Calculated properties

Task: estimate the LDA result for tetragonal AlHO3Sr2 (I4mm).
Answer: ε∞ (isotropic average) 3.886, static refractive index n(0) averaged over directions 1.971 and double refraction (ne − no) 0.025

Q: What does LDA give for orthorhombic LiNOSi (Pmmn) (in the LiTiNO lattice)?
A: The ε∞ (isotropic average) is 4.524 and the static refractive index n(0) averaged over directions is 2.127.

Task: estimate the r²SCAN result for monoclinic Cl4Cs2I2Th (C2/m).
Answer: ε∞ (isotropic average) 2.938 and static refractive index n(0) averaged over directions 1.714

Task: estimate the LDA result for Cd4SiGeO8 (F-43m) (remark: doubtful).
Answer: ε∞ (isotropic average) 4.714 and static refractive index n(0) averaged over directions 2.171

Q: What does GGA-PBEsol give for Sr2ZrPbO6 (P21/c)?
A: The ε∞ (isotropic average) is 5.106 and the static refractive index n(0) averaged over directions is 2.260.

Q: What does GGA-PBEsol give for cubic I6InLuRb2 (Fm-3m)?
A: The ε∞ (isotropic average) is 4.323, the static refractive index n(0) averaged over directions is 2.079 and the double refraction (ne − no) is 0.000.

Task: estimate the r²SCAN result for tetragonal ScNbO4 (scandium orthoniobate) (I41/a).
Answer: ε∞ (isotropic average) 5.172, static refractive index n(0) averaged over directions 2.274 and double refraction (ne − no) -0.130

Task: estimate the r2SCAN+D4 result for hexagonal CsICl2 (cesium dichloroiodate) (P63/mmc).
Answer: ε∞ (isotropic average) 2.349, static refractive index n(0) averaged over directions 1.533 and double refraction (ne − no) 0.365
In experiments on CsICl2 (R-3m), the refractive index is 1.637 (at 589 nm, in the basal plane).

Task: estimate the GGA-PBEsol result for monoclinic Se4SnY2 (C2/m) (remark: doubtful).
Answer: ε∞ (isotropic average) 9.796 and static refractive index n(0) averaged over directions 3.130

Task: estimate the r2SCAN+D4 result for wurtzite-stannite Ag2S4SiZn.
Answer: ε∞ (isotropic average) 5.815 and static refractive index n(0) averaged over directions 2.412

Task: estimate the r2SCAN+D3(BJ)-ATM result for monoclinic HIK2S (P21/m).
Answer: ε∞ (isotropic average) 2.765 and static refractive index n(0) averaged over directions 1.663

Q: What does r²SCAN give for trigonal AlBiO4 (P3121)?
A: The ε∞ (isotropic average) is 3.753 and the static refractive index n(0) averaged over directions is 1.937.

Task: estimate the r²SCAN result for Zn2Sn3O8 (C2/m).
Answer: ε∞ (isotropic average) 3.937 and static refractive index n(0) averaged over directions 1.984

Task: estimate the BLYP result for tetragonal ordered Mg0.5Zn0.5Te (P-4m2).
Answer: ε∞ (isotropic average) 6.860, static refractive index n(0) averaged over directions 2.619 and double refraction (ne − no) -0.064

Q: What does GGA-PBEsol give for tetragonal BaSe5Y2Zn (I4/mcm) (in the BaLa2ZnSe5 lattice) (remark: doubtful)?
A: The ε∞ (isotropic average) is 8.520 and the static refractive index n(0) averaged over directions is 2.919.

Task: estimate the LDA result for monoclinic B2BaCaO6Sr (Cm).
Answer: ε∞ (isotropic average) 3.365 and static refractive index n(0) averaged over directions 1.834

Task: estimate the GGA-PBEsol result for HgInAlTe4 (I-4) (remark: doubtful).
Answer: ε∞ (isotropic average) 10.85 and static refractive index n(0) averaged over directions 3.293

Task: estimate the GGA-PBEsol result for SrCuH3 (Cmc21) (at 5 GPa) (remark: doubtful).
Answer: ε∞ (isotropic average) 6.997 and static refractive index n(0) averaged over directions 2.645

Q: What does r²SCAN give for orthorhombic MgSeTe2Zn2 (Imm2)?
A: The ε∞ (isotropic average) is 6.435 and the static refractive index n(0) averaged over directions is 2.537.

Task: estimate the r2SCAN+D3(BJ) result for monoclinic B3Ca5FO9 (Cm) (uniaxial [010] strain of +1.5%).
Answer: ε∞ (isotropic average) 2.781 and static refractive index n(0) averaged over directions 1.668

Q: What does N12 give for LiNbO3-type zinc metagermanate (strained +5.4% in shear between [1-100] and [11-20])?
A: The ε∞ (isotropic average) is 4.444 and the static refractive index n(0) averaged over directions is 2.108.

Q: What does AM05 give for CaAgAsO4 (I-4)?
A: The ε∞ (isotropic average) is 3.037 and the static refractive index n(0) averaged over directions is 1.743.

Task: estimate the GGA-PBEsol result for NaCa2AsO (P4/mmm) (remark: doubtful).
Answer: ε∞ (isotropic average) 8.395 and static refractive index n(0) averaged over directions 2.897

Q: What does GGA-PBEsol give for rhombohedral Al2O6SnSr (R3)?
A: The ε∞ (isotropic average) is 4.135, the static refractive index n(0) averaged over directions is 2.033 and the double refraction (ne − no) is -0.081.